low-density amorphous SiO2 with a single Ni interstitial, net charge -1, mean of per-cell minimum-energy sites | r2SCAN (remark: this method missed its lab check; the glass is a bond-switching model) | d_min(Ni–X), X = any neighbouring atom 1.83 Å
Ni interstitial in a-Y2O3, net charge 0, mean of per-cell minimum-energy sites | r2SCAN (remark: this method missed its lab check; a learned potential made the glass) | d_min(Ni–X), X = any neighbouring atom 1.85 Å
Ni interstitial in a-Ta2O5, net charge 0, mean of per-cell minimum-energy sites | r2SCAN (remark: this method missed its lab check; a learned potential made the glass) | d_min(Ni–X), X = any neighbouring atom 1.85 Å
GaAs (F-43m, No. 216), Ni in an interstitial site at the Ga core of the perfect 60° dislocation, Burgers vector 1/2⟨110⟩, line along ⟨110⟩, glide plane (111), core structure: glide set, with a 5/7 ring and a single period, one defect per 16.0 Å of line | r2SCAN | shortest interatomic distance from Ni in the bulk crystal (charge state 0) 2.39 Å | q_Löwdin(Ni), bulk, defect charge 0 0.48 e | ΔV_rel (bulk, q = 0) 7.4 Å3
Ni interstitial in a-ZrSiO4, net charge +1, mean of per-cell minimum-energy sites | r2SCAN (remark: this method missed its lab check; a learned potential made the glass) | d_min(Ni–X), X = any neighbouring atom 1.92 Å
an extra Ni atom in amorphous Nb2O5, charge +3, mean over cells' lowest sites | r2SCAN (remark: this method missed its lab check; a learned potential made the glass) | d_min(Ni–X), X = any neighbouring atom 1.81 Å